Compound & Symmetry & System & Method & Remark & Result \\
\hline
Mg$_6$PtAg$_2$ & P$\bar{3}$m1 & (10$\bar{1}$0) facet, 16.2 Å thick film & r²SCAN+SOC & doubtful: the cells may differ in a second way, such as a distortion that only some of them made, so their differences needn't come from the stated change & density of states within about 0.2 eV of the Fermi level 0.395 states/eV per atom \\
ScHfIr$_2$ & P4/mmm & - & HISS & - & density of states within about 0.2 eV of the Fermi level 0.210 states/eV per atom; mean Fermi velocity 9.252 10⁵ m/s \\
TaCo$_4$Al$_5$ & P4/mmm & (1 0 1) facet, 8.3 Å thick film & vdW-DF & - & density of states within about 0.2 eV of the Fermi level 0.693 states/eV per atom \\
SrPd$_2$InSn & P4/nmm & (1 0 0) facet, 9.3 Å thick film & DFT (PBEsol) & - & density of states within about 0.2 eV of the Fermi level 0.586 states/eV per atom \\
WFe2Ni & I-4m2 & (100) surface, 5.4 Å film & HSEsol & - & density of states within about 0.2 eV of the Fermi level 0.394 states/eV per atom; spin polarisation near the Fermi level -24.33 %; largest spin moment on one atom 3.311 μB \\
Ta3Ag2 & I4/mmm & (110) surface, 4.7 Å film & r2SCAN meta-GGA & doubtful & density of states within about 0.2 eV of the Fermi level 0.681 states/eV per atom \\
perovskite LaNiO$_3$ & R$\bar{3}$c & - & r2SCAN meta-GGA & - & density of states within about 0.2 eV of the Fermi level 0.297 states/eV per atom \\
lanthanum antimonide & P4/mmm & (1 1 0) facet, 17.5 Å thick film & r2SCAN meta-GGA & doubtful & density of states within about 0.2 eV of the Fermi level 0.377 states/eV per atom \\
ScAu$_5$ & P$\bar{6}$2m & - & WC & - & density of states within about 0.2 eV of the Fermi level 0.500 states/eV per atom \\
L10 VRh & - & (1 1 0) facet, 21.0 Å thick film & r2SCAN meta-GGA & - & density of states within about 0.2 eV of the Fermi level 1.049 states/eV per atom \\
Mg$_3$PdGa$_2$Al$_3$ & P$\bar{6}$2m & - & DFT (PBEsol) & - & density of states within about 0.2 eV of the Fermi level 0.339 states/eV per atom \\
hR24-tungsten triboride & - & (10$\bar{1}$0) facet, 7.5 Å thick film & DFT (PBEsol) & - & density of states within about 0.2 eV of the Fermi level 0.307 states/eV per atom \\
SrRh$_2$Sn$_2$ & I4/mmm & (1 0 0) facet, 8.8 Å thick film & OFR2 & - & density of states within about 0.2 eV of the Fermi level 0.520 states/eV per atom \\
Sr2CaAg6 & P6/mmm & (10-10) surface, 14.1 Å film & AM05 & - & density of states within about 0.2 eV of the Fermi level 0.331 states/eV per atom \\
Zr$_6$PtPd & I4/mmm & - & DFT-LDA & - & density of states within about 0.2 eV of the Fermi level 0.801 states/eV per atom \\
Cu3Sn2Bi & P63/mmc & (10-10) surface, 3.6 Å film & r²SCAN+SOC & - & density of states within about 0.2 eV of the Fermi level 0.480 states/eV per atom \\